Experiment gives SrHfO3 (orthorhombic perovskite, Pnma) a density of 7.6 g/cm³. Calculations on tetragonal SrHfO$_3$ with r2SCAN yield a theoretical density of 7.63 g/cm3, an E$_{hull}$ (compound itself excluded from the hull) of 7 meV per atom and a cohesive energy per atom of 6.98 eV per atom. With r2SCAN, we obtain for Cd2Ru2O7 (Fd-3m) a theoretical density of 6.88 g/cm3, an E$_{hull}$ (compound itself excluded from the hull) of -99 meV per atom and a cohesive energy per atom of 4.36 eV per atom. With r²SCAN+rVV10, we obtain for TlYbF$_3$ (Pm$\bar{3}$m) a theoretical density of 8.07 g/cm3, an E$_{hull}$ (compound itself excluded from the hull) of 148 meV per atom, a cohesive energy per atom of 4.66 eV per atom and a DOS at the Fermi level of 1.05 per eV per atom. With r2SCAN, we obtain for Rb$_2$CdSnO$_4$ (I$\bar{4}$) a theoretical density of 4.99 g/cm3, an E$_{hull}$ (compound itself excluded from the hull) of 47 meV per atom and a cohesive energy per atom of 3.73 eV per atom. Calculations on SmMn$_6$Sn$_6$ (P6/mmm) with r2SCAN yield a theoretical density of 7.63 g/cm3, an E$_{hull}$ (compound itself excluded from the hull) of 7 meV per atom and a DOS at the Fermi level of 0.55 per eV per atom. With r²SCAN+U, we obtain for Rb2FeF5 (P4/mmm) a theoretical density of 3.49 g/cm3 and an E$_{hull}$ (compound itself excluded from the hull) of 17 meV per atom. Calculations on RbPF$_6$ (R$\bar{3}$) with r2SCAN yield a theoretical density of 3.37 g/cm3, an E$_{hull}$ (compound itself excluded from the hull) of -217 meV per atom and a cohesive energy per atom of 4.21 eV per atom. As measured, KCaCl3 (Pnma) has a density of 2.155 g/cm³ (chlorocalcite, X-ray cell). With r2SCAN, we obtain for orthorhombic KCaCl$_3$ a theoretical density of 2.16 g/cm3, an E$_{hull}$ (compound itself excluded from the hull) of -14 meV per atom and a cohesive energy per atom of 3.94 eV per atom.